Calculations on a Cl atom (in BCl2; bonded to B) of reacted BCl3 (split into BCl2 (on N and Si) and Cl (on Si)) on bare β-Si3N4(0001) (coverage 0.67 per nm²) with r²SCAN+rVV10 (remark: the surface is metastable, as it has a lower form; other products may be lower) yield a Cl-B bond distance of 1.74 angstrom and a height above the topmost non-hydrogen atom of the adsorbate-free surface of 2.1 angstrom.

Calculations on the etch step (*O)2SiF2 + ClF3(g) → (*O)SiF3 + *OClF2 (ClF3 breaking the Si-O back bond) on α-quartz SiO2(0001) with 9.7 F per nm² (1.44 nm² cell) with rev-vdW-DF2//r²SCAN+rVV10 (remark: not checked against measurements) yield an adsorption energy of the reactant in the initial state, negative when bound of -0.23 eV.